Calculated properties

Q: What does DD-PBE0 on HSE06 geometries give for a tin dopant on an arsenic site in zinc blende GaAs (charge 0, spin 1/2, about C1 symmetry, nucleus: As with 4 Ga at 2.43 to 2.46 Å, 4.09 Å from the atom with the most spin) (remark: probably depends on the cell's size; sensitive to the k-mesh; the isotropic part lacks core polarization)?
A: The isotropic ⁷⁵As hyperfine coupling a is 2.92 MHz and the axial ⁷⁵As hyperfine coupling b (A∥ = a + 2b) is 10.4 MHz.